MgAu2Zn (I-4m2) / DFT (r2SCAN) / mean Bader effective charge QB of Mg: 1.63 e / mean Bader effective charge QB of Au: -0.98 e / mean Bader effective charge QB of Zn: 0.33 e
Sr4MgRh (C2/c) / DFT (r2SCAN) / mean Bader effective charge QB of Sr: 1.02 e / mean Bader effective charge QB of Mg: -1.99 e / mean Bader effective charge QB of Rh: -2.08 e
MgCd3(CO3)4 (R-3) / DFT (r2SCAN) / mean Bader effective charge QB of Mg: 1.79 e / mean Bader effective charge QB of Cd: 1.44 e / mean Bader effective charge QB of C: 2.38 e / mean Bader effective charge QB of O: -1.30 e
Ba3Mg2Al7 (R-3m) / DFT (r2SCAN) / mean Bader effective charge QB of Ba: 1.02 e / mean Bader effective charge QB of Mg: 1.36 e / mean Bader effective charge QB of Al: -0.83 e